First-principles data

With r²SCAN on r²SCAN+rVV10 geometries, we obtain for a surface Mo atom (bonded to 10 Mo, and to C of the adsorbate; level with the adsorbate-free surface's top heavy atom) beside intact adsorbed Hf(NEt2)4 on bare Mo(110) (coverage 0.65 per nm²) a Bader charge on Mo in the ground state of 0.05 e and a Bader atomic charge q(Mo) in the core-hole final state, hole charge counted of -0.39 e.